Calculated properties

SrSeO3 in Pnma was studied in r2SCAN, where its electron density-of-states effective mass equals 7.0 m_0, its effective density of states at the conduction band edge at 300 K equals 4.7e+20 per cm³, its CB1–CB2 separation equals 0.00 eV, its m$_{h}$ equals 2.8 m_0, its m$_{dh}$* equals 8.1 m_0 and its effective density of states in the valence band at 300 K equals 5.7e+20 per cm³.
Within r²SCAN+rVV10, KNaB$_{2}$Cl$_{8}$ in R$\bar{3}$ is found to have an electron density-of-states effective mass of 1.5 m_0, an effective density of states at the conduction band edge at 300 K of 4.5e+19 per cm³, a CB1–CB2 separation of 0.01 eV, a m$_{h}$ of 6.6 m_0, a m$_{dh}$* of 17 m_0 and an effective density of states in the valence band at 300 K of 1.8e+21 per cm³.